Calculated properties

crystal  symmetry  system  method  remark  result
K2LaO6I  Fm-3m  -  LDA  doubtful: it includes the strain energy of another functional's geometry  formation energy -1.76 eV per atom
ordered InP0.5As0.25Sb0.25  Cm  silicon substitutional on phosphorus (SiP) (site 3 of 4), 1 in 8  HSE  -  theoretical widest gap near the Fermi level 0.448 eV; theoretical gap between filled and empty levels 0.000 eV
rock-salt ScN  -  hafnium substitutional on scandium (HfSc), 3.7% Hf  GGA-PBEsol  -  density of states within about 0.4 eV of the Fermi level 0.060 states/eV per atom
ScInS3  -  neutral Sc vacancy in a sheet, 20-atom cell  HSE  -  height between the outermost atoms 7.515 Å
Pb2Ti4O9F2  C2/m  neutral lead self-interstitial (Pb_i), 34-atom cell, from the pure elements  OFR2  doubtful: it includes the strain energy of another functional's geometry  formation energy 4.75 eV
CaCu2GeSe4  I-42m  (100) surface, 15.2 Å film  r²SCAN  -  ionization energy 5.01 eV
cubic TiS2  Fd-3m  Si substituting for Ti, 1 in 16  r²SCAN  -  substitution energy 3.13 eV
FeMn2Pd2Ni3  P2/m  -  PBEsol+DMFT  not the ground state  largest lasting moment of a d shell in the paramagnet 3.809 μB; largest instantaneous moment of a d shell 3.916 μB
UIrSi3  I4mm  -  GGA-PBEsol  -  volume 16.5 Å³ per atom
YGa2AlN4  Pmm2  neutral gallium vacancy (VGa), 32-atom cell, from the pure elements  LDA  doubtful: it includes the strain energy of another functional's geometry  formation energy 7.22 eV
Sc3Zn7Ga2(1 0 0) slab  C2/m  12.7 Å film  r²SCAN  -  surface energy 1.14 J/m²
ordered AlAs0.75P0.25  Pm-3m  -  SevenNet-0 (machine-learned potential)  -  bulk modulus 84 GPa
CrRh4Ga3  R-3m  neutral antisite rhodium on the gallium sublattice (RhGa) (8-fold site), 32-atom cell  r²SCAN  -  density of states within about 0.4 eV of the Fermi level 0.533 states/eV per atom; spin polarisation near the Fermi level 42.88 %; net spin moment of the cell 15.83 μB; largest spin moment on one atom 3.121 μB
CoAgAl3  P3m1  iron substitutional on aluminum (FeAl) (9-fold site), 1 in 27  SOGGA  -  density of states within about 0.4 eV of the Fermi level 0.349 states/eV per atom; spin polarisation near the Fermi level -7.44 %; net spin moment of the cell 3.728 μB; largest spin moment on one atom 2.803 μB
Sr2Pt2SbAs3  Amm2  -  BEEF-vdW  doubtful: it includes the strain energy of another functional's geometry  formation energy -0.73 eV per atom
Fe2CoSnN  P4/mmm  neutral iron vacancy (VFe), 30-atom cell, from the pure elements  SevenNet-l3i5 (machine-learned potential)  -  formation energy 0.41 eV